r²SCAN+rVV10 predicts that a shorted capacitor of polar (Pca21) Hf0.5Zr0.5O2 (001) between Ru(0001) electrodes (8 cation planes thick, ordered alloy, hcp Ru strained to fit the film, abrupt single-domain model, polarization counted from cubic fluorite, polarized from bottom to top, with one O vacancy in the outermost layer at the bottom interface, one per 79 Å², neutral cell, planes counted from the interface that the polarization points away from) (remark: not checked against measurements; the electrode is strained by up to 5.9%) has a LDOS at EF (cation plane 1) of 0.082 per eV per cation, a LDOS at EF (cation plane 2) of 0.0047 per eV per cation, a LDOS at EF (cation plane 3) of 0.00028 per eV per cation, a LDOS at EF (cation plane 4) of 2.3e-05 per eV per cation, a LDOS at EF (cation plane 5) of 5.2e-05 per eV per cation and a LDOS at EF (cation plane 6) of 0.00058 per eV per cation.
transition-state theory on r²SCAN+rVV10 predicts that an isolated Ir adatom on Ru(0001) under 3% biaxial compressive strain (remark: not checked against measurements) has a single-path hopping rate in the most favorable direction at 25 °C of 470000 s⁻¹, a single-path hopping rate in the most favorable direction at 100 °C of 1.1e+07 s⁻¹, a single-path hopping rate in the most favorable direction at 250 °C of 3.6e+08 s⁻¹ and a single-path hopping rate in the most favorable direction at 400 °C of 2.6e+09 s⁻¹.
HSE06-D3(BJ) on r²SCAN+rVV10 geometries predicts that a 5-layer stack of BN in Ab Ca Ab Bc Ca stacking (sites lettered from the bottom, anions in capitals) (remark: not checked against measurements) has an electrostatic potential difference (vacuum above minus vacuum below) of 236.0 mV and an out-of-plane polarization P_2D (positive upward) of 2.090 pC/m.
RPBE predicts that the Zr vacancy on Al-terminated L12 Al3Zr(110) (ideal cut, lowest-energy termination) (remark: the same calculation in r2SCAN missed its lab check on pure metals' adatoms; a lower path may exist) has an activation energy for migration along [001] of 2.55 eV and a ΔEf + ΔEm for diffusive transport along [001], stoichiometric crystal at 300 °C of 3.82 eV.
r²SCAN+rVV10 predicts that Ta(NMe2)5 adsorbed on fluorinated monoclinic ZrO2(-111), with 18.0 F per nm² (coverage 0.75 per nm², intact) (remark: the surface is metastable, as it has a lower form; a bond of the surface opens) has a maximum adsorption-induced C–H bond length change of 0.017 Å.
detailed balance with unit sticking on r²SCAN+rVV10//rev-vdW-DF2 gives Rh(CH2CHCH2)(CO)2 adsorbed on Si-terminated MnP-type RhSi(011) (axes b < a < c) (remark: the same calculation in rev-vdW-DF2 missed its lab check on binding energies) a log10 of the desorption rate constant in s⁻¹ at 200 °C of -13.4, a log10 of the desorption rate constant in s⁻¹ at 300 °C of -7.7 and a log10 of the desorption rate constant in s⁻¹ at 400 °C of -3.7.
r2SCAN gives the migration of a substitutional Ir impurity atom into a neighboring V_Au in gold (Fm-3m) (2.92 Å jump with fractional vector 0, 0.5, 0.5) (remark: not checked against measurements; may depend on the cell's size) an energy barrier Eb of 1.32 eV.
ωB97M-V//ωB97X-D3(BJ) predicts that the gas-phase dissociation Ru(allyl)Br(CO) → Ru(allyl)Br + CO (remark: not checked against measurements; far from the other functionals) has a bond dissociation energy (BDE) at 0 K of 1.78 eV.
HSE06 gives the Σ17 (410)[001] symmetric tilt grain boundary in rutile SnO2 (remark: not checked against measurements; a lower structure may exist; may depend on the cell's size) an interfacial work of separation of 1.30 J/m^2.
r²SCAN+rVV10 predicts that Hf0.5Zr0.5O2:La (Pca2₁, 6.25% cation-site substitution, 1.56% of O sites vacant for charge balance) (stress-free, one quasi-random Hf15Zr15La2O63 cell, single domain, axis 1 the long one and 3 along the polarization as counted from fluorite) (remark: not checked against measurements) has an e33 of -1.54 C/m2, an e31 of -1.60 C/m2, an e32 of -1.73 C/m2, an e15 of -0.29 C/m2 and an e24 of 0.63 C/m2.
CCSD(T)//ωB97X-D3(BJ) gives the gas-phase dissociative electron attachment e⁻ + TeH(OSiMe3) → TeH⁻ + OSiMe3 (remark: not checked against measurements) a 0 K thermochemical threshold energy of 0.72 eV.
rev-vdW-DF2//r²SCAN+rVV10 predicts that MoCl5 adsorbed on a full inhibitor layer of trimethoxy(phenyl)silane (bound by SiPh(OMe)3 + H* → SiC8H11O2* + CH4O; 2.1 per nm²), less one molecule per cell, on amorphous SiO2 with 4.1 OH/nm² (1.45 nm² cell) (remark: not checked against measurements; one patch of a glass that a learned potential made; the reference layer relaxed to a lower form; the slab has a lower form) has an energy of molecular adsorption, with negative values meaning bound of -1.00 eV.
r²SCAN+rVV10 gives wz-Al0.83Sc0.17N with a cation-site Gd concentration of 16.7% (stress-free, one quasi-random Al32Sc8Gd8N48 cell, uniform polarization reversal through the layered hexagonal structure) (remark: 4f levels left out) a volume per cation site (TS) of 23.39 Å3, a c/a (TS) of 1.284 and a calculated E_gap (at the transition state) of 1.68 eV.
LAK on r²SCAN geometries predicts that an O atom (bonded to 2 In and 1 Ga; 3.61 Å from the defect) at an O vacancy (charge +2; the missing O was bonded to 2 In and 1 Zn; nearest metals In at 2.2 Å, Ga at 2.4 Å, Zn at 2.7 Å, Ga at 3.0 Å and In at 3.0 Å) in amorphous InGaZnO4 (a-InGaZnO4) (remark: such values missed their lab check; a learned potential made the glass; the sign means little, as η is near 1) has a ¹⁷O quadrupole coupling constant (C_Q) of 3.84 MHz.
rev-vdW-DF2//r²SCAN+rVV10 predicts that the reaction Zr(CO)* + 4 F* → Zr vacancy + ZrF4(CO)(g) at a top Zr atom (originally bonded to 6 F) on (-111) surface of β-ZrF4 (1.80 nm² cell) (remark: not checked against measurements) has a ΔE_des of the etch product of 1.92 eV.
harmonic transition-state theory on rev-vdW-DF2 predicts that the reaction PF3* → PF2* + F* on Si-terminated PtSi(011) (axes b < a < c) (remark: this method missed its lab check on barriers) has a log10(k1/s⁻¹), forward step, T = 200 °C of 6.5, a log10(k1/s⁻¹), forward step, T = 300 °C of 7.8, a log10(k1/s⁻¹), forward step, T = 400 °C of 8.7, a log10 of the reverse rate coefficient in s⁻¹ per surface site at 300 °C, for unit coverages of the reacting species of -4.1 and a log₁₀ of the surface reaction probability per collision from the gas phase at 300 °C of -5.6.
HSE06 predicts that O vacancy with 2 added H atoms near the amorphous HfO2/amorphous InGaZnO4 interface (0.0 Å into the amorphous HfO2 from interface 1) (remark: one site in one model; includes a wider rearrangement of the stack; a lower structure may be missing; the passivant doesn't stay bonded at the defect; its depth differs with its charge; not checked against measurements) has a DFT reaction energy of passivation against H2 molecules, EF at mid-gap in amorphous InGaZnO4 (negative values exothermic) of -3.78 eV.
transition-state theory on rev-vdW-DF2//r²SCAN+rVV10 gives the reaction SiH4(g) → SiH3* + H* (dissociative adsorption) at the two atoms of one dimer (bare Si and bare Si) on clean Si(001)-2×1, strained by +3.0% in its plane (2.51 nm² cell) (remark: r2SCAN+rVV10 missed its lab check on barriers) a common logarithm of the barrier-crossing frequency per free site, in s⁻¹, from the gas at 1 Torr and 400 °C of 3.3, a common logarithm of the barrier-crossing frequency per free site, in s⁻¹, from the gas at 1 Torr and 600 °C of 3.2, a common logarithm of the barrier-crossing frequency per free site, in s⁻¹, from the gas at 1 Torr and 800 °C of 3.2, a common logarithm of the barrier-crossing frequency per free site, in s⁻¹, from the gas at 1 Torr and 1000 °C of 3.3, a log10 k_ads→TS (k in s⁻¹) at 400 °C of 10.4 and a log10 k_ads→TS (k in s⁻¹) at 600 °C of 10.8.
ωB97X-D3(BJ) predicts that gaseous TaF(OH)⁺ (triplet, cation of: fluoro(hydroxo)tantalum) has a Ta–F separation of 1.827 Å, a Ta–O separation of 1.810 Å and a θ_F-Ta-O of 130 degrees.
HSE06 predicts that defect complex of Sn_In and H near the interface of amorphous HfO2 on amorphous In3GaZn2O8 (1.5 Å into the amorphous In3GaZn2O8 from interface 1) (remark: one site in one model; shallow levels aren't counted) has a most stable charge state over the full EF range of the a-In3GaZn2O8 bandgap of 2 e.
rev-vdW-DF2 predicts that MoO2F(ads) on C-precovered Mo(110) with an C areal density of 7.1 × 10^14 cm⁻² (1.12 nm² cell) (remark: the surface itself rearranges; the layer has a lower arrangement that the search missed; the search may have missed a lower arrangement of the layer; may include a further rebuilding of the surface) has a net Bader charge of the adsorbate of -0.71 e, a work function change upon adsorption, ΔΦ of 0.83 eV and a maximum harmonic vibrational wavenumber of the adsorbate of 651 1/cm.
HSE06 predicts that an O vacancy (charge +1; the missing O was bonded to 2 Ga and 1 Zn; nearest metals Ga at 1.9 Å, Ga at 2.0 Å, Zn at 2.5 Å, Ga at 3.0 Å and Ga at 3.2 Å) in amorphous Ga-Zn oxide (Ga:Zn = 5:1) (remark: not checked against measurements; a learned potential made the glass) has an energy relative to the average of the two neighboring charge states (positive if this form is never stable) of 1.09 eV.
r²SCAN+rVV10 predicts that P42/nmc tetragonal Hf0.5Zr0.5O2, Gd on 6.25% of cation sites, compensating O vacancies on 1.56% of O sites (clamped to the polar phase's (001) plane at -1% biaxial strain, in its own lowest orientation, one quasi-random Hf15Zr15Gd2O63 cell) (remark: not checked against measurements; the tetragonal cell is distorted, and is tetragonal only on average) has a minimum pseudocubic lattice parameter of 5.007 Å, a second-longest pseudocubic lattice parameter of 5.188 Å and a longest pseudocubic lattice constant of 5.216 Å.
r²SCAN+rVV10 predicts that the reaction N-[C6H12BO2]* + MoO2Cl2 → N-MoOCl2(O[C6H12BO2])* at a full inhibitor layer of pinacolborane (bound by HBpin + H* → BC6H12O2* + H2; 1.7 per nm²) on amorphous Si3N4 with 4.3 NH2 and 4.3 NH per nm² (1.16 nm² cell) (remark: not checked against measurements; its edge-sharing tetrahedra may be unusually reactive; one patch of a glass that a learned potential made; the slab has a lower form) has a transition-state level, with the zero of energy at the separated reactants of 0.59 eV, a reaction barrier from the adsorbed state of 1.49 eV and a ΔE_rxn (separated reactants → adsorbed products) of -0.62 eV.